DFT results

When SrFI/CdI2 bilayer is calculated with r2SCAN+rVV10 with HSE06 band edges, the conduction band discontinuity ΔEc (positive if higher in SrFI) is 1.76 eV.
We ran r2SCAN+rVV10 with HSE06 band edges on MoTeS/MoS2 bilayer and found that its conduction band discontinuity ΔEc (positive if higher in MoTeS) is -0.570 eV.
We ran r2SCAN+rVV10 with HSE06 band edges on TiNBr on PtTeS and found that its conduction band discontinuity ΔEc (positive if higher in TiNBr) is -0.0815 eV.
When InSe on PtSeS is calculated with r2SCAN+rVV10 with HSE06 band edges, the conduction band discontinuity ΔEc (positive if higher in InSe) is 0.582 eV.